| compound | space group | system | method | remark | result |
|---|---|---|---|---|---|
| Si | - | Zn_Si–Pt_Si center, charge -1, spin 1/2, about Cs symmetry, nucleus: Si with 3 Si at 2.33 to 2.35 Å and 1 Zn at 2.35 Å, 3.9 Å from the atom with the most spin | HSE06 | sensitive to the k-mesh | ∫(ρ↑ − ρ↓) dV over the atom's Voronoi cell 0.058 electrons; PAW-sphere s spin population of the atom 0.006 electrons; l = 1 component of the spin population in the atom's PAW sphere 0.024 electrons |
| tetragonal ZrSiO4 | I41/amd, #141 | P_Si–F_O center, charge +1, spin 1/2, about Cs symmetry, nucleus: P with 3 O at 1.54 Å, part of the defect and with the most spin | PBEsol on HSE06 geometries | this charge is never the stable one | ∫(ρ↑ − ρ↓) dV over the atom's Voronoi cell 0.455 electrons |
| α-quartz GeO2 | P3121, #152 | Si_Ge–Hf_Ge center, charge +1, spin 1/2, about C1 symmetry, nucleus: Si with 4 O at 1.59 to 1.69 Å, part of the defect, 1.69 Å from the atom with the most spin | DD-PBE0 on HSE06 geometries | HSE06, which gave the structure, may spread the hole too far | ∫(ρ↑ − ρ↓) dV over the atom's Voronoi cell -0.016 electrons |
| monoclinic HfO2 | P21/c, #14 | W_Hf–Sr_Hf center, charge +1, spin 1/2, about C1 symmetry, nucleus: Hf with 7 O at 2.02 to 2.24 Å, 3.08 Å from the atom with the most spin | DD-PBE0 on HSE06 geometries | this charge is never the stable one | ∫(ρ↑ − ρ↓) dV over the atom's Voronoi cell -0.004 electrons |
| 4H-SiC | P63mc, #186 | Ir_i, 4H polytype, charge +2, spin 1/2, about Cs symmetry, nucleus: Si with 4 C at 1.77 to 2.05 Å and 1 Ir at 2.20 Å, 2.2 Å from the atom with the most spin, mean of 2 alike | DD-PBE0 on HSE06 geometries | this charge is never the stable one; sensitive to the k-mesh | ∫(ρ↑ − ρ↓) dV over the atom's Voronoi cell 0.035 electrons |
| HfZrO4 | Pc, #7 | Ta_Hf–La_Zr center, polar orthorhombic phase, Hf and Zr in alternate (001) planes, charge +1, spin 1/2, about C1 symmetry, nucleus: Hf with 7 O at 2.02 to 2.28 Å, 4.02 Å from the atom with the most spin | HSE06 | a lower, rearranged state exists | ∫(ρ↑ − ρ↓) dV over the atom's Voronoi cell 0.008 electrons; l = 1 component of the spin population in the atom's PAW sphere 0.003 electrons; d-orbital spin population in the atom's PAW sphere 0.003 electrons |
| monoclinic ZrO2 | P21/c | Nb on Zr's site next to a vacancy of O, charge 0, spin 1/2, on the O site with 4 Zr at a mean 2.21 Å, about C1 symmetry, nucleus: Nb with 6 O at 2.04 to 2.26 Å, part of the defect and with the most spin | DD-PBE0 on HSE06 geometries | - | ∫(ρ↑ − ρ↓) dV over the atom's Voronoi cell 0.775 electrons |
| GaAs | - | W_i, charge +2, spin 1, about C3v symmetry, nucleus: W with 4 Ga at 2.56 to 2.69 Å and 6 As at 2.78 to 2.85 Å, part of the defect and with the most spin | r2SCAN on HSE06 geometries | - | ∫(ρ↑ − ρ↓) dV over the atom's Voronoi cell 1.375 electrons |
| cassiterite (SnO2) | - | Co_Sn, charge -1, spin 2, about D2h symmetry, nucleus: Co with 6 O at 2.01 to 2.04 Å, part of the defect and with the most spin | HSE06 | - | ∫(ρ↑ − ρ↓) dV over the atom's Voronoi cell 3.249 electrons; l = 1 component of the spin population in the atom's PAW sphere 0.003 electrons; d-orbital spin population in the atom's PAW sphere 3.219 electrons |
| AlN | - | Sc_Al–B_Al center, charge -1, spin 1/2, about C1 symmetry, nucleus: Al with 4 N at 1.88 to 1.90 Å, 5.31 Å from the atom with the most spin | HSE06 | - | ∫(ρ↑ − ρ↓) dV over the atom's Voronoi cell 0.014 electrons; PAW-sphere s spin population of the atom 0.006 electrons; l = 1 component of the spin population in the atom's PAW sphere 0.005 electrons; d-orbital spin population in the atom's PAW sphere 0.001 electrons |
| cubic Y2O3 | Ia-3, #206 | O_i–Ge_Y center, charge +2, spin 1/2, on the Y site with 6 O at a mean 2.28 Å, about C1 symmetry, nucleus: Y with 6 O at 2.21 to 2.41 Å, 2.33 Å from the atom with the most spin | DD-PBE0 on HSE06 geometries | - | ∫(ρ↑ − ρ↓) dV over the atom's Voronoi cell -0.006 electrons |
| bixbyite In2O3 | Ia-3 | Hf on In's site next to Zn on In's site, charge +1, spin 1/2, on the In site with 6 O at a mean 2.19 Å and the In site with 6 O at a mean 2.19 Å, about C1 symmetry, nucleus: Hf with 6 O at 2.04 to 2.20 Å, part of the defect, 5.07 Å from the atom with the most spin | DD-PBE0 on HSE06 geometries | a lower, rearranged state exists | ∫(ρ↑ − ρ↓) dV over the atom's Voronoi cell 0.000 electrons |
| corundum (Al2O3) | - | V_Al–Ca_Al center, charge -3, spin 1/2, about C1 symmetry, nucleus: Al with 6 O at 1.82 to 1.97 Å, 3.86 Å from the atom with the most spin | r2SCAN on HSE06 geometries | - | ∫(ρ↑ − ρ↓) dV over the atom's Voronoi cell 0.011 electrons |
| hexagonal La2O3 | P-3m1, #164 | V_O–Zr_La center, charge 0, spin 1/2, on the O site with 4 La at a mean 2.39 Å, about Cs symmetry, nucleus: La with 7 O at 2.36 to 2.69 Å, 5.85 Å from the atom with the most spin | PBEsol on HSE06 geometries | this charge is never the stable one | ∫(ρ↑ − ρ↓) dV over the atom's Voronoi cell 0.013 electrons |
| GaP | - | Cu_Ga, charge -1, spin 1/2, about C1 symmetry, nucleus: P with 4 Ga at 2.36 to 2.39 Å, 5.93 Å from the atom with the most spin | HSE06 | - | ∫(ρ↑ − ρ↓) dV over the atom's Voronoi cell 0.031 electrons; PAW-sphere s spin population of the atom 0.002 electrons; l = 1 component of the spin population in the atom's PAW sphere 0.019 electrons |
| InP | - | V_In–N_P center, charge -2, spin 1/2, about Cs symmetry, nucleus: P with 4 In at 2.56 to 2.58 Å, 4.04 Å from the atom with the most spin | HSE06 | - | ∫(ρ↑ − ρ↓) dV over the atom's Voronoi cell 0.038 electrons; PAW-sphere s spin population of the atom 0.002 electrons; l = 1 component of the spin population in the atom's PAW sphere 0.022 electrons |
| Ge | - | O_i–N_Ge center, at the measured lattice, charge 0, spin 1/2, about C1 symmetry, nucleus: Ge with 4 Ge at 2.45 Å, 6.17 Å from the atom with the most spin | HSE06 | - | ∫(ρ↑ − ρ↓) dV over the atom's Voronoi cell 0.020 electrons; PAW-sphere s spin population of the atom 0.003 electrons; l = 1 component of the spin population in the atom's PAW sphere 0.009 electrons |
| zinc-blende SiGe | - | Ta_Si, an ordered alloy, charge 0, spin 1/2, about D2d symmetry, nucleus: Si with 4 Ge at 2.39 to 2.40 Å, 7.87 Å from the atom with the most spin, mean of 8 alike | DD-PBE0 on HSE06 geometries | - | ∫(ρ↑ − ρ↓) dV over the atom's Voronoi cell 0.001 electrons |
| beta-Si3N4 | P63/m | C on Si's site next to Ge on Si's site, charge -1, spin 1/2, about C1 symmetry, nucleus: Si with 4 N at 1.72 to 1.75 Å, 2.75 Å from the atom with the most spin | r2SCAN on HSE06 geometries | - | ∫(ρ↑ − ρ↓) dV over the atom's Voronoi cell 0.012 electrons |
| α-quartz SiO2 | P3221, #154 | H_i–S_O center, charge 0, spin 1/2, about C1 symmetry, nucleus: Si with 3 O at 1.60 to 1.61 Å and 1 S at 2.08 Å, 2.91 Å from the atom with the most spin | HSE06 | this charge is never the stable one | ∫(ρ↑ − ρ↓) dV over the atom's Voronoi cell 0.008 electrons; PAW-sphere s spin population of the atom 0.001 electrons; l = 1 component of the spin population in the atom's PAW sphere 0.002 electrons; d-orbital spin population in the atom's PAW sphere 0.001 electrons |